First-principles data

At the transition-state theory on ωB97M-V//PBE0-D3(BJ) level, the gas-phase reaction YI3 + H2O → YI2(OH) + HI (remark: not checked against measurements; the saddle lies below the separated products; the reactants first form a complex; the barrier from the reactants' complex may be much higher) shows a log10 of the rate per molecule in s⁻¹ under 100 Pa of the co-reactant (200 °C) of 5.3, a log10 of the rate per molecule in s⁻¹ under 100 Pa of the co-reactant (300 °C) of 5.6 and a log10 of the rate per molecule in s⁻¹ under 100 Pa of the co-reactant (400 °C) of 5.6.
According to transition-state theory on ωB97M(2)//PBE0-D3(BJ), the gas-phase reaction MoCl4(PMe3)2 + SiH4 → MoHCl3(PMe3)2 + SiH3Cl (remark: not checked against measurements; oxidative addition wasn't searched) has a log10 of the rate per molecule in s⁻¹ under 100 Pa of the co-reactant (200 °C) of -15.3, a log10 of the rate per molecule in s⁻¹ under 100 Pa of the co-reactant (300 °C) of -12.4 and a log10 of the rate per molecule in s⁻¹ under 100 Pa of the co-reactant (400 °C) of -10.4.